Computed values

Calculations on Y3Au4Ga7 (51-2) (space group C2/m, no. 12) with DFT-r2SCAN yield an electron work function of 4.0 eV.
With r²SCAN+rVV10, we obtain for Ca7Tl2AlO2 (010) (space group Amm2, no. 38) an electron work function of 3.0 eV.
Calculations on YCu2Ge2 (103) (space group I4/mmm, no. 139) with r²SCAN+rVV10 yield an electron work function of 4.2 eV.
With DFT-r2SCAN, we obtain for the (001) surface of LiTiGa6 (space group P4/mmm) an electron work function of 3.9 eV.
Calculations on Zr3O (111) (space group Cmmm, no. 65) with DFT-r2SCAN yield an electron work function of 3.5 eV.
Calculations on TiZnAl2 (101) (space group P4/mmm, no. 123) with r²SCAN+rVV10 yield an electron work function of 4.2 eV.
Calculations on the (201) surface of BaPdGa (space group P213) with DFT-r2SCAN yield an electron work function of 2.8 eV.
Calculations on the (130) surface of GaTi8N4 (space group I4/m) with DFT-r2SCAN yield an electron work function of 3.6 eV.
With r²SCAN+rVV10, we obtain for the (10-10) surface of Ti10Sn3Sb3 (space group P-62m) an electron work function of 4.5 eV.
With r²SCAN+rVV10, we obtain for Sr3Pd3Sn (010) (space group Cmcm, no. 63) an electron work function of 2.3 eV.
With r²SCAN+rVV10, we obtain for the (011) surface of YAlC (space group Cmcm) an electron work function of 3.2 eV.
With DFT-r2SCAN, we obtain for the (110) surface of Hf3Sn (space group Cmcm) an electron work function of 4.0 eV.
With DFT-r2SCAN, we obtain for the (010) surface of Hf2TiN (space group Cmmm) an electron work function of 3.4 eV.
With DFT-r2SCAN, we obtain for the (110) surface of MnNi7 (space group Fm-3m) an electron work function of 4.5 eV.
Calculations on HoRh3Si7 (0001) (space group R-3c, no. 167) with r²SCAN+rVV10 yield an electron work function of 4.4 eV.
Calculations on BaIr2In5 (011) (space group Immm, no. 71) with DFT-r2SCAN yield an electron work function of 2.8 eV.
With DFT-r2SCAN, we obtain for Sr4Cd3Tl (101) (space group I4/mmm, no. 139) an electron work function of 2.7 eV.
Calculations on Sr2RuN2 (110) (space group I4/mmm, no. 139) with DFT-r2SCAN yield an electron work function of 3.2 eV.
Calculations on fcc Cu (331) with r²SCAN+rVV10 yield an electron work function of 4.5 eV. Experimentally, Cu (Fm-3m) has a work function of 4.48 eV.
With DFT-r2SCAN, we obtain for the (100) surface of PrFe4B4 (space group P42/n) an electron work function of 2.8 eV.
With DFT-r2SCAN, we obtain for Mo2Be (100) (space group I4/mcm, no. 140) an electron work function of 4.3 eV.
With DFT-r2SCAN, we obtain for Ta7Mo5 (106) (space group P4/mmm, no. 123) an electron work function of 4.7 eV.
Calculations on Hf3P (211) (space group P42/n, no. 86) with DFT-r2SCAN yield an electron work function of 3.9 eV.
Calculations on the (210) surface of MnP-type WP (space group Pnma) with DFT-PBEsol yield an electron work function of 4.6 eV.